First-principles data

Crystal, Functional, Result
cubic LaCd(100)/defect chalcopyrite ZnAl₂Te₄(100) stack, r2SCAN+rVV10, shortest distance across 2.95 Å; interface dipole -1.98 eV
fcc Pt(110)/orthorhombic Sb₂S₃(100) stack, r2SCAN+rVV10, shortest distance across 2.25 Å; interface dipole 0.38 eV
rhombohedral SrZrN₂(101̄4)/trigonal GeO₂(101̄1) stack, r2SCAN+rVV10, shortest distance across 1.80 Å
P4/mmm CoPt(001) on P42/nmc Zn3P2(001), r2SCAN+rVV10, shortest distance across 2.28 Å; interface dipole 2.26 eV
bcc Cs(111)/orthorhombic SrZnO₂(001) stack, r2SCAN+rVV10, shortest distance across 2.74 Å; interface dipole -0.82 eV
hexagonal SrPd₅(101̄0)/defect chalcopyrite ZnAl₂Se₄(100) stack, r2SCAN+rVV10, shortest distance across 2.35 Å; interface dipole -0.48 eV
tetragonal Ta₅Si₃(110)/zinc-blende ZnTe(110) stack, r2SCAN+rVV10, shortest distance across 2.69 Å; interface dipole -0.08 eV
Pm-3m Ni3Ge(100) on I-42m Cu2CdGeSe4(001), r2SCAN+rVV10, shortest distance across 2.30 Å; interface dipole 0.37 eV
tetragonal Sr₂Nb₅O₉(001)/hexagonal Si₃N₄(101̄0) stack, r2SCAN+rVV10, shortest distance across 1.63 Å; interface dipole -2.99 eV
fcc Cu(100)/tetragonal Cu₂ZnGeS₄(001) stack, r2SCAN+rVV10, shortest distance across 2.37 Å; interface dipole 0.36 eV
hexagonal Sr(101̄0)/tetragonal Ba₂ZrO₄(001) stack, r2SCAN+rVV10, shortest distance across 2.42 Å; interface dipole 1.98 eV
1T-PtTe₂(0001)/monoclinic Y₂SiO₅(101̄) stack, r2SCAN+rVV10, shortest distance across 2.93 Å; interface dipole -0.33 eV